First-principles data

[r2SCAN] amorphous ternary oxide containing indium and gallium in a mole ratio of 1 to 1, O atom (bonded to 2 In and 1 Ga; 3.12 Å from the defect) at an O vacancy holding one H (charge +1; as H on metal; the missing O was bonded to 3 In and 1 Ga; nearest metals In at 2.5 Å, In at 2.5 Å, In at 2.7 Å, Ga at 2.7 Å and In at 3.0 Å) (remark: such values missed their lab check; a learned potential made the glass; includes a lasting rearrangement of the glass; the sign means little, as η is near 1): quadrupole coupling C_Q of ¹⁷O = 4.28 MHz, field-gradient asymmetry η = 0.96
[LC-ωPBE-D3(BJ)/SMD//B3LYP-D4] Zr–O bond cleavage by HCl in the zirconium silicate cluster model ZrF₃-OSi(OH)₃ in aqueous solution, with 3 extra waters treated explicitly, 1 mol L⁻¹ preassembled etchant, metal first coordinates the incoming group (remark: this method missed its lab check; the metal has fewer neighbors than in many solids, so may react far more easily than its film; the metal may hold too few waters; ωB97M-V's barriers on metals are below measured ones; forms with a further bridge, which can be much lower, were left out): Gibbs energy barrier at 25 °C (largest rise from the reactants or any minimum reached first) = 42.5 kJ/mol, log10 of the Eyring rate per bond in s⁻¹ (25 °C, 1 mol/L of preassociated etchant) = 5.3
[PBEsol] hydroxylated m-HfO₂(-111) (2.3 terminal OH and 2.3 μ-OH per nm²), band of the skeletal bend at Hf bonded to five O (mixed with the Hf-O stretch of O bonded to C and two Hf; 2 modes per cell) at the reacting site after the step O-H* + Hf(OMe)4 → O-Hf(OMe)3* + MeOH, cell area 1.3 nm² (remark: not checked against measurements; the product may have lower forms; less sure, as it couples to atoms that were held): infrared intensity (per cell, field normal to the surface) = 15 km/mol
[r2SCAN+rVV10] bare Si(100), with buckled dimers (p(2×2)), W atom (in Cl3W; bonded to 3 Cl, and to 4 Si of the surface) of reacted WCl5 (split into Cl3W (on Si) and 2 × Cl (on Si)), coverage 0.85 per nm² (remark: other products may be lower): shortest bond length W-Cl = 2.25 Å, longest bond length W-Cl = 2.50 Å, shortest bond length W-Si (to the surface) = 2.57 Å, longest bond length W-Si (to the surface) = 2.98 Å, height above the adsorbate-free surface's top heavy atom = 1.4 Å
[r2SCAN+rVV10] Si0.5Ge0.5(100)-(2×1), with one Cl on each dimer atom, etch step (*Si)2SiCl2 + H(g) → (*Si)SiHCl2 + *Si• (H• breaking the Si-Si back bond; once the site has reacted with 1 Cl2), at a site with one Si that starts bonded to Cl at 2.04, Cl at 2.06, Si at 2.33 and Si at 2.33 Å, whose 2.33 Å bond breaks, 1.22 nm² cell (remark: includes the strain of a crowded layer; one random arrangement of the alloy): length of the new Si-H bond in the product = 1.48 Å
[r2SCAN+rVV10] a-Na₂Si₂O₅, one H2O molecule, energetically preferred site in one glass model, centered 2.28 Å from the nearest atom of the unperturbed network, closest approach H–O at 1.58 Å, guest at rest (remark: a learned potential made the glass; bonds of the glass change; for the intact gas, which may also react with the glass): Bader charge of the molecule = -0.08 e, longest bond length in the molecule = 1.009 Å, largest displacement of an atom of the glass = 0.90 Å, strain energy of the glass = 0.51 eV
[HSE06 ΔSCF on r2SCAN+rVV10 geometries] (101)-oriented α-cristobalite SiO₂ with a single-silanol surface concentration of 4.9 × 10¹⁴ cm⁻², O atom (in C8H21HfO4; bonded to C and Hf; one of 3 alike) of reacted Hf(OEt)4 (turned into C8H21HfO4 (with H from the slab, on O)), adsorbed at an areal density of 0.61/nm² (remark: not checked against measurements; other products may be lower): core-level O 1s binding-energy shift (relative to O bonded to C and Hf in gaseous Hf(OEt)4, a mean over 4 such atoms) = -0.47 eV
[HSE06 ΔSCF on r2SCAN geometries] amorphous ternary oxide containing indium and zinc in a mole ratio of 1 to 3, O atom (neighbours Zn at 1.92 Å (which has 4 O), Zn at 1.94 Å (4 O), In at 2.08 Å (5 O), Zn at 2.08 Å (4 O); 2.96 Å from the defect) at an O vacancy holding one H (charge +1; as H on metal; the missing O was bonded to 1 In and 3 Zn; nearest metals Zn at 1.8 Å, In at 2.1 Å, Zn at 2.5 Å, Zn at 2.6 Å and Zn at 2.9 Å) (remark: not checked against measurements; a learned potential made the glass; without the cell's charged background, about 0.2 eV higher per unit of positive charge): core-level O 1s binding-energy shift (relative to its element's mean in the defect-free film) = 0.52 eV
[r2SCAN] interstitial O at the coincidence interface of B20 CoSi(001) with O-terminated α-quartz SiO2(0001), one solute per 1.54 nm² of interface, lattice-matched at 8:7 surface cells with a 0° twist, mismatch strain of 2.9% and 1.8% taken up by SiO₂ (remark: this method missed its lab check; an idealized interface, with no sites tried inside the SiO2; the partner has distorted; r2SCAN probably overstates its magnetism; may not be fully relaxed; the host has moments that may be an artifact; the interface was relaxed in a higher electronic state; the conductor would break within itself first; the fracture surfaces are metastable; the bare oxygen-rich face may have a lower form): Rice-Wang change in the work of separation per solute atom (negative if embrittling) (solute on the CoSi fracture surface) = 0.01 eV, change in the work of separation per area (solute on the CoSi fracture surface) = 0.00 J/m²
[r2SCAN on HSE06 geometries] monoclinic InGaZnO₄ in #10, Tc-on-Ga substitution, Ga and Zn ordered in rows, charge +1, spin 3/2, about Cs symmetry, nucleus: O with 1 Ga at 1.87 Å, 1 Tc at 1.96 Å and 1 Zn at 2.05 Å, 1.96 Å from the atom with the most spin, mean of 2 alike: quadrupole coupling eQVzz/h of ¹⁷O = 4.94 MHz, net spin on the atom (in its Voronoi cell) = 0.138 electrons
[HSE06-D3//r2SCAN+rVV10] CH₄ on hydroxylated MgO(111) bearing 13.1 bridging OH groups per nm², molecular adsorption, coverage 1.09 nm⁻² (remark: not checked against measurements): adsorption energy (negative if bound) = -0.17 eV
[r2SCAN with half a core hole] a-In–Ga–Zn–O with cation ratio In:Ga:Zn = 2:1:3, O atom (neighbours In at 2.11 Å (which has 5 O), In at 2.17 Å (6 O), In at 2.17 Å (6 O), In at 2.22 Å (6 O)), melt-quench model no. 7, without defects, 1 eV smearing, energy calibration from the experimental ZnO peak position (remark: not checked against measurements; a learned potential made the glass): peak cross-section of the O K-edge absorption (1st of 2 peaks) = 0.99 Mb, peak cross-section of the O K-edge absorption (2nd of 2 peaks) = 1.33 Mb
[ωB97M-V without VV10//ωB97X-D3(BJ)] gaseous Sn(Me-amd)2, name: bis(N,N'-dimethylacetamidinato)tin (remark: not checked against measurements): mean static electronic polarizability = 26.3 Å³
[DD-PBE0 on HSE06 geometries] HfSiO4 in I41/amd, La on Hf's site next to interstitial H, charge +1, spin 1/2, about C1 symmetry, nucleus: Si with 4 O at 1.60 to 1.65 Å, 1.65 Å from the atom with the most spin (remark: the defect's images may have set the spin's place; the isotropic part lacks core polarization): isotropic ²⁹Si hyperfine coupling a = 24.8 MHz, axial ²⁹Si hyperfine coupling b (A∥ = a + 2b) = -0.98 MHz
[HSE06 at r2SCAN's lattice] beta-Ga2O3 in C2/m, Be on Ga's site next to Si on Ga's site, charge 0, at a 4-fold site of Ga, C1 symmetry: mean distance from Si to 4 O neighbours (for the defect's Si) = 1.654 Å, mean distance from Be to 2 O neighbours (for the defect's Be) = 1.658 Å
[rev-vdW-DF2] bilayer of H-WSTe (S-W-Te from the bottom) on H-WSTe (Te-W-S from the bottom) midway between AbA BaB and AbA CbC stacking, stacking written from the bottom layer up, anion sites capitalized (remark: not checked against measurements; sensitive to the choice of valence shells): energy relative to AbA BaB stacking = 14.26 meV per unit cell, interlayer spacing between the facing atomic planes = 3.084 Å
[optB88-vdW on rev-vdW-DF2 geometries] unfunctionalized NiAl(110), ordered monolayer of the alcohol C8H18O (R-OH → RO* + ½ H2, R = octyl), coverage 3.46 molecules nm⁻², 2 per surface cell (remark: not checked against measurements; noisy by about 0.05 eV): work function of the uncoated surface = 4.88 eV
[harmonic transition-state theory on r2SCAN+rVV10//rev-vdW-DF2] SiH(CH₃)₃* → SiH(CH₃)₂* + CH₃* on Ru(0001) precovered with 9.8 O atoms/nm², surface cell area 1.02 nm² (remark: the same calculation in rev-vdW-DF2 missed its lab check on clean surfaces' barriers; the barrier may be too high, as the path starts above the reactants' lowest state; the layer rearranges into a higher form than its reference, and a lower one may exist; any barrier to entering the layer is left out; DFT didn't follow the whole path; may be too fast, as any rise to the separated fragments isn't counted): log10 of the reaction probability per collision from the gas (300 °C, if the layer doesn't block it) = -4.6
[optB86b-vdW on r2SCAN geometries] orthorhombic TiSi₂ in #63, vacancy-mediated migration of Cd, substituting for Si, with an Si vacancy partner, cell setting a < c < b (remark: not checked against measurements; activation energies built on it missed their lab check): migration barrier (along [100]) = 0.62 eV, upper bound on the migration barrier (within the (010) plane) = 0.65 eV, upper bound on the migration barrier (in all three dimensions) = 2.11 eV, top of the highest hop in which the guest moves (above the lowest guest-vacancy pair) = 0.32 eV
[LAK on r2SCAN geometries] amorphous ternary oxide containing gallium and zinc in a mole ratio of 1 to 2, O atom (bonded to 1 Ga and 2 Zn at 1.84 to 1.90 Å), melt-quench model no. 3, without defects (remark: such values missed their lab check; a learned potential made the glass): quadrupole coupling C_Q of ¹⁷O = 4.82 MHz
[ωB97X-D3(BJ)] gaseous LaCl3(PMe3), name: trichloro(trimethylphosphine)lanthanum: Hirshfeld charge on the La atom = 0.72 e, Hirshfeld charge on each Cl atom = -0.35 e, Hirshfeld charge on the trimethylphosphine ligand = 0.33 e
[HSE06] alpha-Al2O3 in R-3c, C on Al's site next to Zr on Al's site, charge -1, spin 1/2, about C1 symmetry, nucleus: O with 3 Al at 1.76 to 1.84 Å, 2.49 Å from the atom with the most spin (remark: this charge is never the stable one): net p spin on the atom (in its PAW sphere) = 0.033 electrons
[r2SCAN] N on O's site with added H near the interface of amorphous Al2O3 on amorphous InGaZnO4, 2.7 Å into the amorphous InGaZnO4 from interface 2 (remark: one site in one model; the defect moves or rebonds away from this site; an unsure charge correction; includes a wider rearrangement of the stack; not checked against measurements): binding energy (positive if bound) relative to a free H atom (charge +4 before and after) = 2.90 eV
[ωB97X-D3(BJ)] the gas-phase ligand exchange Cu(dmap)2 + SiH(CH3)3 → CuH(dmap) + Si(CH3)3(OCH(CH2N(CH3)2)(CH3)), dmap: 1-dimethylamino-2-propoxide: activation entropy at 298 K and 1 bar (from separated reactants, doublet path) = -196.3 J/(mol K), zero-point contribution to the activation enthalpy (from separated reactants, doublet path) = 4.1 kJ/mol
[HSE06-D3(BJ)//r2SCAN+rVV10] clean (001) face of ZrO₂ in the monoclinic phase, etch step HF(g) → F (on 1 Zr) + H (on 1 O), with the surface's Zr-O formed, and Zr-O parted (HF splitting its H-F bond, starting over Zr and O), 1.07 nm² surface cell (remark: the surface is metastable, as it has a lower form): calculated gap of the thin slab with its surface states (before the step) = 5.05 eV, highest occupied level of the slab (before the step, relative to vacuum) = -8.05 eV, lowest unoccupied level of the slab (before the step, relative to vacuum) = -3.00 eV, calculated gap of the thin slab with its surface states (with the products adsorbed) = 5.02 eV
[a collision-limit estimate on PBE0-D3(BJ)] gas-phase reaction W(CO)5(NH3) → W(CO)5 + NH3 (remark: not checked against measurements): log10 of an upper bound on the high-pressure rate constant in s⁻¹ (200 °C) = 1.8, log10 of an upper bound on the high-pressure rate constant in s⁻¹ (300 °C) = 4.5, log10 of an upper bound on the high-pressure rate constant in s⁻¹ (400 °C) = 6.3
[r2SCAN] O-vacancy–2H complex near the interface of an orthorhombic Hf₀.₅Zr₀.₅O₂(100) layer on amorphous SiO₂, located 3.0 Å inside the orthorhombic Hf₀.₅Zr₀.₅O₂ layer from interface 1 (remark: one site in one model; a nearby site is lower; a lower state of another sort isn't counted; the passivant doesn't stay bonded at the defect; its depth differs with its charge; not checked against measurements): binding energy (positive if bound) relative to 2 free H atoms (Fermi level at the VBM of orthorhombic Hf0.5Zr0.5O2) = 8.57 eV
[ωB97M-V//ωB97X-D3(BJ)] gas-phase dissociative electron attachment e⁻ + CoCp(CO)(CNMe) → CoCp(CO)⁻ + CNMe, CNMe: methyl isocyanide (remark: not checked against measurements; the double hybrid and the other functionals disagree; spin-contaminated): thermochemical threshold energy at 0 K = 0.32 eV
[ωB97X-D3(BJ)] HfI₄ + SiCl₄ → HfClI₃ + SiCl₃I (gas-phase ligand exchange): reaction entropy at 298 K and 1 bar = 29.9 J/(mol K), zero-point contribution to the reaction enthalpy = -0.6 kJ/mol
[B3LYP-D4/C-PCM] first intermediate in the aqueous cleavage of the Si-C bond of SiF3-CH2Cl (a cluster model of a low-k film, as made or after a plasma) by water, 3 further explicit waters, in pure water, associative path; at this point: adduct: Si-C distance (bond to the leaving group) = 1.888 Å, Si-O distance (new bond) = 1.727 Å, angle between the new bond and the bond to the leaving group = 123 degrees
[rev-vdW-DF2//r2SCAN+rVV10] germanium (111) surface, fully hydrogen-terminated with one H per top Ge atom, after adsorbing 1.6 HCl per nm², reaction HCl(g) → HCl(surface, split or whole), 1.25 nm² surface cell (remark: r2SCAN+rVV10 missed its lab check on metals; a rebuilt layer, which a real surface needn't reach): mean reaction energy (from zero up to this coverage) = -0.14 eV, mean reaction energy (from 0.8 per nm² up to this coverage) = -0.29 eV
[rev-vdW-DF2] HfCp2Cl adsorbed on Si-terminated HfSi(210) (axes b < c < a): net Bader charge on the adsorbate = -0.19 e, work function change on adsorption (one adsorbate per 2.14 nm²) = -0.48 eV, highest harmonic wavenumber of the adsorbate = 3151 cm-1